{"formula": "a-InGaZnO4 at a low density of 5.53 g/cm³", "case": "In atom (bonded to 6 O; 3.68 Å from the defect) at an O vacancy holding two H (charge 0; as two H on metals; the missing O was bonded to 3 In and 1 Ga; nearest metals Ga at 1.9 Å, In at 2.3 Å, In at 2.4 Å, In at 2.8 Å and In at 3.6 Å)", "xc": "r2SCAN", "remark": "not checked against measurements; a learned potential made the glass; includes a lasting rearrangement of the glass; with the core hole its sign may differ", "In 1s binding energy shift in the initial-state approximation, relative to the In mean in the pristine film [eV]": -0.35, "initial-state In 1s core-level shift (CLS) from the same atom's binding energy in the pristine structure [eV]": -0.12}
{"formula": "I-elimination step SiIOCH(CH2N(CH3)2)(CH3)(ad) → SiOCH(CH2N(CH3)2)(CH3)(ad) + I(ad) on the Ni/Si termination of NiSi(111)", "xc": "harmonic transition-state theory on optB88-vdW//rev-vdW-DF2", "remark": "the same calculation in rev-vdW-DF2 missed its lab check on barriers", "log10 of the forward rate constant in s⁻¹ at 200 °C": 11.9, "log10 of the forward rate constant in s⁻¹ at 300 °C": 12.0, "log10 of the forward rate constant in s⁻¹ at 400 °C": 12.1, "log10 of the reverse rate coefficient in s⁻¹ per surface site at 300 °C, for unit coverages of the reacting species": 3.4}
{"formula": "gas-phase ion-pair formation e⁻ + Si(NHtBu) → Si⁻ + NHtBu⁺ (rearranged) + e⁻", "xc": "PBE0-D3(BJ)//ωB97X-D3(BJ)", "remark": "not checked against measurements", "thermochemical threshold at 0 K [eV]": 7.64}
{"formula": "reaction B(SH)2⁺(g) → B(SH)(g) + SH⁺(g)", "xc": "ωB97M-V//ωB97X-D3(BJ)", "remark": "not checked against measurements", "0 K dissociation energy [eV]": 6.92}
{"formula": "gas-phase reaction GaEt3 + NH3 → GaEt2(NH2) + C2H6", "xc": "transition-state theory on PBE0-D3(BJ)", "remark": "not checked against measurements; the barrier from the reactants' complex may be much higher", "log10 of the pseudo-first-order rate constant in s⁻¹ at 100 Pa of co-reactant and 200 °C": -3.9, "log10 of the pseudo-first-order rate constant in s⁻¹ at 100 Pa of co-reactant and 300 °C": -2.7, "log10 of the pseudo-first-order rate constant in s⁻¹ at 100 Pa of co-reactant and 400 °C": -1.9}
{"formula": "initially clean diamond(100)-(2×1) with symmetric dimers after adsorption of 23.7 O atoms per nm²", "case": "reaction O(g) → O(surface), A = 1.01 nm² per surface cell", "xc": "RPBE//r2SCAN+rVV10", "remark": "r2SCAN+rVV10 missed its lab check on metals; a rebuilt layer, which a real surface needn't reach; r2SCAN+rVV10's magnetism here may be an artefact", "average reaction energy from zero to this coverage [eV]": -5.00}
{"formula": "Zn at the bcc Mo Σ13 (431)[-111] symmetric tilt boundary", "case": "one Mo atom replaced by solute per 1.01 nm² of GB, 1.7 Å from the boundary plane", "xc": "r2SCAN", "remark": "this method missed its lab check", "dopant or impurity segregation energy, bulk Mo substitutional site as zero (negative if trapped) [eV]": -0.19}
{"formula": "gas-phase reaction Zr(OiPr)4 + H2S → Zr(OiPr)3(SH) + iPrOH", "xc": "PBE0-D3(BJ)", "remark": "not checked against measurements", "molar enthalpy of reaction, Δ_rH_m, at 298 K [kJ/mol]": 30.4, "reaction entropy ΔSr (298 K, 1 bar) [J/(mol K)]": 27}
{"formula": "gaseous SbS2⁻", "case": "singlet, anion of: antimony disulfide", "xc": "ωB97X-D3(BJ)", "stockholder (Hirshfeld) charge on Sb [e]": 0.10, "charge on each sulfur atom by Hirshfeld partitioning [e]": -0.55}
{"formula": "SnO2 (tetragonal, P42/mnm) with 2.08% Bi occupancy of the Sn site (5.7×10²⁰ cm⁻³)", "case": "non-SOC calculation, ordered array of neutral impurities, host at its undoped r2SCAN lattice constants", "xc": "LAK on r2SCAN geometries", "remark": "not checked against measurements", "calculated energy gap of the pure host crystal [eV]": 2.185, "calculated energy gap between the highest occupied and lowest unoccupied bands of the doped cell on the k-point mesh [eV]": 0.328}
{"formula": "W(110) (clean surface)", "case": "ordered monolayer of the sulfonic acid C8H18O3S (R-SO3H → RSO3* + ½ H2, R = octyl), packing density 4.72 molecules/nm², 1 per supercell", "xc": "optB88-vdW on rev-vdW-DF2 geometries", "remark": "not checked against measurements", "SAM formation energy per molecule vs the unfunctionalized surface and gas-phase precursor (negative if exothermic) [eV]": -3.46}
{"formula": "SiCl2F adsorbed on the Si-terminated (112) surface of tetragonal MoSi2", "xc": "RPBE//rev-vdW-DF2", "remark": "the same calculation in rev-vdW-DF2 missed its lab check", "formation energy ΔEf with respect to gaseous HF, SiH4, HCl and H2 [eV]": -3.04}
{"formula": "O substituting for one Ti atom at a depth of 4.0 Å in Al-terminated Al3Ti(110)", "case": "O moves off-site on relaxation", "xc": "r2SCAN+rVV10 on rescaled rev-vdW-DF2 geometries", "remark": "the same calculation in rev-vdW-DF2 missed its lab check on pure metals", "O-for-Ti substitutional energy with μ(O) = E(H2O, gas) − E(H2, gas) and μ(Ti) = E(solid Ti) per atom [eV]": 1.51}
{"formula": "ferroelectric LiNbO3", "case": "interstitial aluminum atom", "xc": "r2SCAN", "remark": "the guest may have taken a host atom's site", "aluminum Bader net charge at a total defect charge of +3 [e]": 2.60}
{"formula": "Cu-substituted Σ5 (310)[001] STGB (Al site) of CsCl-type RuAl", "case": "GB solute coverage = 3.55 atoms nm⁻²", "xc": "PBEsol + Landauer transport", "remark": "the same calculation in r2SCAN missed its lab check on pure metals' clean boundaries; may not be converged", "additional specific resistance due to the solute [fΩ m²]": 0.17, "area-specific resistance [fΩ m²]": 2.42, "R̄ [%]": 76.0, "specific Landauer conductance (per unit area) [×10¹⁵ S/m²]": 0.3145}
{"formula": "the gas-phase dissociation Ru(CO)3(PF3) → Ru(CO)3 + PF3", "xc": "ωB97M-V//ωB97X-D3(BJ)", "remark": "not checked against measurements", "BDE at 0 K [eV]": 1.69}
{"formula": "La- and Ta-codoped o-HfO2 (Pca2₁), La at 3.12% and Ta at 3.12% of the cation sublattice", "case": "zero stress, one Hf30LaTaO64 SQS supercell, coherent switching path through the t-phase", "xc": "r2SCAN", "remark": "not checked against measurements", "energy barrier for polarization reversal [meV per formula unit]": 75.1, "reaction energy of polarization switching, E_final − E_initial, without dopant rearrangement [meV per formula unit]": -3.6, "half of the polarisation reversal 2P_s along the c-axis [μC cm⁻²]": 51.0}
{"formula": "W segregant at the Ti-terminated Rh(111)/TiN(111) coincidence interface", "case": "Γ = 1/1.00 atoms/nm², 16:13 interface supercell, twisted by 13.9°, TiN lattice strained -0.4% and -0.4%", "xc": "RPBE", "remark": "the same calculation in r2SCAN missed its lab check; an idealized interface, with no sites tried inside the TiN; the conductor would break within itself first", "solute-induced change in the work of separation per solute atom in the Rice-Wang model, solute on the Rh side after fracture (negative = embrittling) [eV]": -0.49}
{"formula": "gas-phase DEA reaction e⁻ + AgBr → Ag + Br⁻", "xc": "r2SCAN-D4//ωB97X-D3(BJ)", "remark": "not checked against measurements", "thermochemical threshold at 0 K [eV]": -0.49}
{"formula": "bare (0001) face of cobalt", "case": "reaction [C2H3O2]* + MoCl5 → Cl* + [C2H3O2]MoCl4* at a full inhibitor layer of acetic acid (bound by AcOH → C2H3O2* + ½ H2; 6.8 per nm²), slab cell with a surface area of 1.47 nm²", "xc": "r2SCAN+rVV10", "remark": "not checked against measurements; a chelated product may be lower; a product has no bond to the surface, and might desorb", "ΔE_rxn (separated reactants → adsorbed products) [eV]": -1.84}
{"formula": "wurtzite-structure Ga0.75Sc0.25N with 2.08% of its cation sites occupied by La", "case": "fully relaxed Ga35Sc12LaN48 supercell, one special quasi-random structure", "xc": "r2SCAN+rVV10", "(Z*11 + Z*22)/2 of N, mean, with axis 3 along c [e]": -2.81, "mean Z*33 of N (3 ∥ c) [e]": -2.95}
{"formula": "Nb(CH2)(CH3)2Cl2* on Si-terminated NbSi2(10-12)", "xc": "r2SCAN+rVV10//rev-vdW-DF2", "remark": "the same calculation in rev-vdW-DF2 missed its lab check; a bond is so stretched that an adsorbate may be little more than its pieces; some starts fell apart, so it may be short-lived", "formation energy relative to Nb(s), CH4(g), HCl(g) and H2(g) [eV]": -0.94}
{"formula": "beryllium–zirconium neutral-atom pair in isolation", "case": "lowest state identified, spin-unrestricted SCF", "xc": "scalar-relativistic Hartree-Fock", "remark": "unlike r2SCAN's", "Nα − Nβ at R = 0.125 Å": 4, "Nα − Nβ at R = 0.15 Å": 4, "Nα − Nβ at R = 0.2 Å": 4, "Nα − Nβ at R = 0.25 Å": 4, "Nα − Nβ at R = 1.6 Å": 6}
{"formula": "gas-phase dissociative ionization e⁻ + Hf(OMe)4(CO) → Hf(OMe)3(CO)⁺ + OCH3 + 2 e⁻", "xc": "PBE0-D3(BJ)//ωB97X-D3(BJ)", "remark": "not checked against measurements", "thermochemical threshold at 0 K [eV]": 9.82}